First-principles data

antiperovskite PbCa3O | PBE0 | calculated minimum direct band gap 1.040 eV
GaAuO3 (C2/c) | HSE06@PBE | calculated minimum direct band gap 3.303 eV